Computed values

Lu2Si2O7 (P21/c), for T = 300 K | r2SCAN | percentage ratio of third-order to harmonic forces under classical thermal sampling 13 | Γ_4ph as a percentage of Γ_total for heat-carrying phonons 8 | coherence contribution to lattice thermal conductivity in percent 4
laurionite (Pb(OH)Cl) | r2SCAN | root-mean-square displacement of Pb along one axis at 0 K 0.043 Å | root-mean-square displacement of O along one axis at 0 K 0.066 Å | root-mean-square displacement of H along one axis at 0 K 0.155 Å | root-mean-square displacement of Cl along one axis at 0 K 0.068 Å
Ti4NbC4 (I4/m) | r2SCAN | average on-site force constant of Ti 271 N/m | average on-site force constant of Nb 235 N/m | average on-site force constant of C 245 N/m
TiTaC2 (P4/mmm) | r2SCAN | superconducting transition temperature for μ* = 0.10 4.7 K | superconducting transition temperature for μ* = 0.16 1.5 K